DFT results

ordered Ta₀.₅Nb₀.₅P (space group C2) was studied in PET-OMat-S+D3(BJ) (machine-learned potential), where its lowest optical phonon frequency at Γ (imaginary shown as negative) equals 115.1 1/cm.
ZrVGe4 (space group F222) was studied in WC (remark: doubtful: the k-mesh, or the interpolation on it, may be too coarse), where its density of states N(E) averaged over approximately E_F ± 0.2 eV equals 0.403 states/eV per atom.
double perovskite RuLa₂LiO₆ was studied in DFT (PBE), where its conduction-band effective mass equals 1.52 m_e.
skutterudite iridium triantimonide (at the lattice parameters of CoSb₃) was studied in PET-OMAD-S (machine-learned potential), where its speed of sound (longitudinal, polycrystalline) equals 4.979 km s⁻¹, its polycrystalline shear wave velocity equals 2.575 km s⁻¹ and its θ_D^el equals 303.1 K. Experimentally, unstrained IrSb3 (skutterudite, Im-3) has a longitudinal speed of sound of 4675 m/s (298 K, ultrasonic), a transverse speed of sound of 2717 m/s (298 K, ultrasonic) and a Debye temperature of 303 K.